AM05 predicts that Fe4 Ge3 Si5 (space group C2) (remark: doubtful: it includes the strain energy of another functional's geometry) has a FeGe₂–FeSi₂ mixing energy (P42/mnm endmembers as reference) of 17.31 meV per atom.